DFT results

When the reaction O-Mn(EtCp)* + H2O + H2O → O-Mn(OH)* + EtCpH + H2O (co-reactant's ligand exchange; following O-H* + Mn(EtCp)2 → O-Mn(EtCp)* + EtCpH; the grafted Mn is bonded to one O and one OH of the surface) on hydroxylated (101) surface of α-cristobalite SiO2, 4.9 OH nm⁻², all single silanols (1.63 nm² supercell) is calculated with r²SCAN+rVV10, the Mn-C distance at the transition state (a bond that the reaction breaks, longest of 5) is 3.13 Å and the lower bound on the transition state's imaginary frequency is 943 cm-1.